Computed values

formula	system	functional	remark	silicon 2p photoelectron binding energy Eb below the Si valence-band top, calibrated to one experimental reference line [eV]
model 3 of the SiO₂/Si(001) interface	mean line of the regular Si atoms inside the Si in a stack	PBEsol ΔSCF on HSE06 geometries	one small model of the interface	99.60